Simulation summary

Ga3PNSb (space group P3m1) by DFT-LDA (remark: without LO-TO splitting) → highest phonon wavenumber at q = 0 (without LO–TO splitting) 576 cm⁻¹
TaSn2TiO6 (space group Fm-3m) by DFT (PBEsol) (remark: without LO-TO splitting) → highest phonon wavenumber at q = 0 (without LO–TO splitting) 803 cm⁻¹
In2SnSe2Te2 (space group Imm2) by PET-MAD-S 1.6 (machine-learned potential) (remark: without LO-TO splitting) → highest phonon wavenumber at q = 0 (without LO–TO splitting) 199 cm⁻¹
HgAg3Ti4Zr4 (space group I4mm) by SevenNet-l3i5 (machine-learned potential) (remark: without LO-TO splitting) → highest phonon wavenumber at q = 0 (without LO–TO splitting) 220 cm⁻¹
PbAu7 (space group Fm-3m) by HSE06 hybrid DFT (remark: without LO-TO splitting) → highest phonon wavenumber at q = 0 (without LO–TO splitting) 131 cm⁻¹
BiNa2K (space group Pmmn) by PET-MAD-S 1.6 (machine-learned potential) (remark: without LO-TO splitting) → highest phonon wavenumber at q = 0 (without LO–TO splitting) 181 cm⁻¹
AuCo7 (space group Fm-3m) by EAM (force field) (remark: without LO-TO splitting) → highest phonon wavenumber at q = 0 (without LO–TO splitting) 282 cm⁻¹
Y3Ge7 (space group Cmmm) by PET-OMat-S (machine-learned potential) (remark: without LO-TO splitting) → highest phonon wavenumber at q = 0 (without LO–TO splitting) 211 cm⁻¹
TaScO4 (space group Cmmm), uniaxial strain ∥ [010]: +1% by DFT (PBEsol) (remark: without LO-TO splitting) → highest phonon wavenumber at q = 0 (without LO–TO splitting) 809 cm⁻¹
ordered Sc2Rh4ZnAl0.5Ga0.5 (space group I4/mmm) by PET-OMat-S (machine-learned potential) (remark: without LO-TO splitting) → highest phonon wavenumber at q = 0 (without LO–TO splitting) 304 cm⁻¹
InAgSTe (space group R3m) by PET-OMat-S (machine-learned potential) (remark: without LO-TO splitting) → highest phonon wavenumber at q = 0 (without LO–TO splitting) 197 cm⁻¹
Pb2MgS3 (space group I4/mmm) by MACE-MPA-0 (machine-learned potential) (remark: without LO-TO splitting) → highest phonon wavenumber at q = 0 (without LO–TO splitting) 304 cm⁻¹
ordered AgIn0.5Ga0.5O2 (space group P-3m1) by DFT (PBEsol) (remark: without LO-TO splitting) → highest phonon wavenumber at q = 0 (without LO–TO splitting) 659 cm⁻¹
SrKCO3F (space group P-6m2), -2% biaxial strain parallel to (0001) by DFT (PBEsol) (remark: without LO-TO splitting) → highest phonon wavenumber at q = 0 (without LO–TO splitting) 1444 cm⁻¹
Mn2SiSe4 (space group I-42m) by r2SCAN meta-GGA (remark: doubtful: it relaxed to a cell whose proportions differ from the given one's by over 8%; without LO-TO splitting) → highest phonon wavenumber at q = 0 (without LO–TO splitting) 417 cm⁻¹
Hg3SeTe2 (space group I-4m2), at 6 GPa by PET-OMat-S (machine-learned potential) (remark: without LO-TO splitting) → highest phonon wavenumber at q = 0 (without LO–TO splitting) 171 cm⁻¹